Computed values

Crystal	Space group	Functional	Formation energy [eV per atom]
rhombohedral La$_3$Au$_2$	R$\bar{3}$c	OFR2	-0.59
ReW3S4Se4	Imm2	r2SCAN+D3(BJ)	-0.69